DFT results

formula; case; functional; remark; site-projected s spin magnetisation (PAW sphere) [electrons]
low-density non-crystalline InGaZnO4 (mass density 5.24 g/cm³); "H atom (neighbours Zn at 1.54 Å (which has 3 O), In at 2.31 Å (6 O); nearest O at 2.47 and 2.55 Å) at an O vacancy with one H 4.1 Å away (charge 0; as H on metal; the missing O was bonded to 2 In and 1 Zn; the metals nearest to the vacant site are In at 1.8 Å, In at 1.9 Å, Zn at 2.2 Å, Zn at 2.5 Å and In at 3.5 Å)"; r2SCAN meta-GGA; "a learned potential made the glass; this form is never the stable one in HSE06"; 0.003